Zr4Rh4SbAs3 (space group P-43m); r²SCAN; incompressibility 156 GPa